With HSE06 ΔSCF on r2SCAN geometries, we obtain for an In atom (with a share of the trapped electrons; neighbours O at 2.12, 2.17 and 2.19 Å; nearest metal In at 3.19 Å; 2.94 Å from the defect) at interstitial H (charge -1; as a hydroxyl; nearest metals In at 2.6 Å, In at 2.7 Å, In at 2.7 Å, In at 2.9 Å and In at 3.5 Å) in amorphous In2O3 (remark: not checked against measurements; a learned potential made the glass; it may ionize in a larger cell; metals trap two of the electrons, and in HSE06 such forms are almost never as stable as charge +1; includes a lasting rearrangement of the glass; without the cell's charged background, about 0.2 eV higher per unit of positive charge) an indium 3d core-level binding energy minus its mean value in the film without defects of -0.70 eV.

With LAK ΔSCF on r2SCAN geometries, we obtain for an In atom (neighbours O at 2.07, 2.08, 2.12, 2.19 and 2.28 Å; nearest metal In at 3.18 Å; 2.79 Å from the defect) at interstitial H (charge +1; as a hydroxyl; nearest metals In at 2.4 Å, In at 2.6 Å, Zn at 2.8 Å, In at 2.8 Å and In at 2.8 Å) in amorphous In-Zn mixed oxide with a molar In-to-Zn ratio of 5:1 (remark: not checked against measurements; a learned potential made the glass; without the cell's charged background, about 0.2 eV higher per unit of positive charge) an indium 3d core-level binding energy minus its mean value in the film without defects of 0.35 eV.

With LAK ΔSCF on r2SCAN geometries, we obtain for an In atom (neighbours O at 2.03, 2.06, 2.09 and 2.10 Å; nearest metal Zn at 2.94 Å; 3.07 Å from the defect) at interstitial H (charge +1; as a hydroxyl; nearest metals In at 2.6 Å, In at 2.7 Å, In at 3.0 Å, In at 3.1 Å and In at 3.1 Å) in amorphous In-Zn mixed oxide with a molar In-to-Zn ratio of 2:1 (remark: not checked against measurements; a learned potential made the glass; includes a lasting rearrangement of the glass; without the cell's charged background, about 0.2 eV higher per unit of positive charge) an indium 3d core-level binding energy minus its mean value in the film without defects of -0.05 eV.

Calculations on an In atom (neighbours O at 2.04, 2.09, 2.30 and 2.37 Å; H at 1.73 Å; nearest metal In at 3.34 Å; 1.73 Å from the defect) at an O vacancy holding two H (charge 0; as two H on metals; the missing O was bonded to 3 In; nearest metals In at 1.9 Å, In at 2.1 Å, In at 2.3 Å, In at 3.1 Å and Ga at 3.4 Å) in amorphous InGaZnO_x (In/Ga/Zn molar ratio 2/1/1) with LAK ΔSCF on r2SCAN geometries (remark: not checked against measurements; a learned potential made the glass) yield an indium 3d core-level binding energy minus its mean value in the film without defects of 0.15 eV.

With HSE06 ΔSCF on r2SCAN geometries, we obtain for an In atom (neighbours O at 2.02, 2.05, 2.14, 2.24 and 2.28 Å; nearest metal In at 3.13 Å) in amorphous In-Ga mixed oxide with a molar In-to-Ga ratio of 3:1 (defect-free, melt-quenched sample 8) (remark: not checked against measurements; a learned potential made the glass) an indium 3d core-level binding energy minus its mean value in the film without defects of 0.24 eV.

Calculations on an In atom (with a share of the trapped electrons; neighbours O at 2.11, 2.13, 2.38 and 2.56 Å; nearest metal In at 2.81 Å; 1.45 Å from the defect) at an O vacancy with one H 2.2 Å away (charge -1; as H on metal; the missing O was bonded to 2 In and 1 Ga; the metals nearest to the vacant site are In at 1.4 Å, In at 1.9 Å, Ga at 2.9 Å, Zn at 3.0 Å and Ga at 3.1 Å) in amorphous InGaZnO4 with a low mass density of 5.53 g cm⁻³ with r2SCAN ΔSCF (remark: not checked against measurements; a learned potential made the glass; it may ionize in a larger cell; metals trap two of the electrons, and in HSE06 such forms are almost never as stable as charge +1; without the cell's charged background, about 0.2 eV higher per unit of positive charge) yield an indium 3d core-level binding energy minus its mean value in the film without defects of -0.58 eV.

With HSE06 ΔSCF on r2SCAN geometries, we obtain for an In atom (with a share of the trapped electrons; neighbours O at 2.12, 2.24, 2.33 and 2.45 Å; nearest metal In at 2.99 Å; 2.13 Å from the defect) at an O vacancy holding one H (charge -1; as H on metal; the missing O was bonded to 4 In; nearest metals In at 1.5 Å, In at 2.1 Å, In at 2.2 Å, In at 2.5 Å and Zn at 3.7 Å) in amorphous InGaZnO_x (In/Ga/Zn molar ratio 5/1/6) (remark: not checked against measurements; a learned potential made the glass; it may ionize in a larger cell; metals trap two of the electrons, and in HSE06 such forms are almost never as stable as charge +1; without the cell's charged background, about 0.2 eV higher per unit of positive charge) an indium 3d core-level binding energy minus its mean value in the film without defects of -0.62 eV.

Calculations on an In atom (with a share of the trapped electrons; neighbours O at 2.16, 2.18, 2.23, 2.24 and 2.25 Å; nearest metal Zn at 2.92 Å; 1.94 Å from the defect) at an O vacancy with one H 3.4 Å away (charge -1; as H on metal; the missing O was bonded to 3 In and 1 Zn; the metals nearest to the vacant site are Zn at 1.6 Å, In at 1.9 Å, In at 1.9 Å, In at 2.8 Å and In at 3.4 Å) in amorphous In-Zn mixed oxide with a molar In-to-Zn ratio of 1:1 with r2SCAN ΔSCF (remark: not checked against measurements; a learned potential made the glass; it may ionize in a larger cell; metals trap two of the electrons, and in HSE06 such forms are almost never as stable as charge +1; without the cell's charged background, about 0.2 eV higher per unit of positive charge) yield an indium 3d core-level binding energy minus its mean value in the film without defects of -0.68 eV.

Calculations on an In atom (bonded to 4 O at 2.03 to 2.12 Å; 4.8 Å from the defect's centre; 5.6 Å into the amorphous InGaZnO4 from the other interface) at an O vacancy with added 2 H (charge +4; 5.5 Å into the amorphous InGaZnO4 from the interface) in a stack of amorphous HfO2 on amorphous InGaZnO4 with PBEsol ΔSCF on HSE06 geometries (remark: atoms' shifts narrowly missed their lab check; one small model of the interface; includes a wider rearrangement of the stack; atoms move off their sites; the passivant doesn't stay bonded at the defect) yield a ΔBE(In 3d) vs. the interior mean of defect-free amorphous InGaZnO4 of 0.87 eV, an initial-state contribution to the In 3d core-level shift relative to the mean line position inside defect-free amorphous InGaZnO4 of 0.97 eV and an In 3d final-state shift, referenced to the mean peak position in the interior of the pristine amorphous InGaZnO4 of -0.10 eV.

With r2SCAN ΔSCF, we obtain for an In atom (with a share of the trapped electrons; neighbours O at 2.10, 2.16 and 2.22 Å; nearest metal In at 2.90 Å; 1.87 Å from the defect) at an O vacancy (charge 0; the missing O was bonded to 3 In; nearest metals In at 1.9 Å, In at 1.9 Å, In at 2.5 Å, In at 3.0 Å and Ga at 3.4 Å) in amorphous In-Ga-Zn oxide (In:Ga:Zn = 3:2:1) (remark: not checked against measurements; a learned potential made the glass) an indium 3d core-level binding energy minus its mean value in the film without defects of -0.09 eV.